r2SCAN run on Li₂CdF₆ (No. 225) finished: volume = 13 Å³/atom
r2SCAN run on ZnWF₆ (No. 149) (remark: doubtful: a missing or small moment may come from starting with too little spin, or none; without LO-TO splitting) finished: top optical phonon = 624 cm-1
WC run on ScAgS₂ (No. 164) finished: calculated smallest direct gap = 1.169 eV
WC run on Zr3C2N (I4/mmm) finished: density of states within about 0.2 eV of the Fermi level = 0.231 states/eV per atom
r2SCAN+rVV10 run on ZrMoCo₄ (No. 216) finished: volume = 12 Å³/atom
r2SCAN+D3(BJ)-ATM run on Ca₂TaN₃ (No. 15) finished: energy of formation = -1.5 eV/atom
HSE06 run on Rb₂FeRuO₆ (No. 160) finished: energy of formation = -1.1 eV/atom
HSE06 run on Ta₆NiPt₃ (No. 38), biaxially strained by -1.5% in the (100) plane finished: volume = 16 Å³/atom
rSCAN run on Li2RuZnC6N6 (Fm-3m) finished: calculated band gap = 3.1 eV
SevenNet-l3i5 (machine-learned potential) run on Be₂CdZn₂S₅ (No. 160) finished: volume = 19 Å³/atom
MVS run on KCu4P3 (R-3m) finished: density of states within about 0.2 eV of the Fermi level = 0.443 states/eV per atom
HSE06 run on Sr₂Zn₂BiSbF₂ (No. 99) (remark: doubtful: the cell is unstable against strain in DFT) finished: elastic constant C44 = 8.67 GPa, Poisson's ratio (Hill average) = 0.343, longitudinal speed of sound in a polycrystal = 3.320 km/s, transverse speed of sound in a polycrystal = 1.625 km/s, elastic Debye temperature = 192.2 K
HISS run on CaNi₃ZnAl (No. 10), -1% axial strain in the [100] direction finished: density of states within about 0.2 eV of the Fermi level = 0.359 states/eV per atom, energy relative to the unstrained cell = 0.517 meV/atom, uniaxial stress, positive in tension = -1.199 GPa
PET-OMat-S (machine-learned potential) run on InAl₄N₅ (No. 44) (remark: without LO-TO splitting) finished: top optical phonon = 758 cm-1
PBEsol run on ZnTl₂Se₄ (No. 121) finished: energy of formation = -0.3 eV/atom
N12 run on Sr₂Sc₂O₅ (No. 12) (remark: without LO-TO splitting) finished: top optical phonon = 613 cm-1
PBEsol run on Ti₂N₂O (No. 12), in the Hf₂N₂O lattice finished: lowest optical phonon at the zone centre (negative if imaginary) = -211.5 cm⁻¹
SCAN+rVV10 run on CuInPbTe₃Se (No. 1) finished: calculated band gap = 0.0 eV
PBEsol run on Nb₃CoAl₃Ga₂ (No. 189) finished: density of states within about 0.2 eV of the Fermi level = 0.934 states/eV per atom, spin polarisation near the Fermi level = -7.97 %, shear modulus (Hill average) = 72.99 GPa, Young's modulus (Hill average) = 189.6 GPa, elastic constant C11 = 228.1 GPa, elastic constant C12 = 115.3 GPa
RPA@PBEsol run on CrCo₂ (No. 69) (remark: doubtful: it includes the strain energy of another functional's geometry) finished: energy of formation = 0.2 eV/atom
r2SCAN+D3(BJ) run on NbReSSe₃ (No. 156) (remark: doubtful: the cells may be in different spin or electronic states, so their differences needn't come from the stated change) finished: density of states within about 0.2 eV of the Fermi level = 0.562 states/eV per atom, spin polarisation near the Fermi level = -8.27 %
r2SCAN+D3(BJ) run on Pt2Se3Te (P3m1) finished: lowest optical phonon at the zone centre (negative if imaginary) = 34.18 cm⁻¹
vdW-DF run on La₂AgMg (No. 38) (remark: doubtful: it relaxed to a cell whose proportions differ from the given one's by over 8%) finished: energy of formation = -0.1 eV/atom
r2SCAN run on Ga₂Al₃S₈ (No. 12) finished: volume = 19 Å³/atom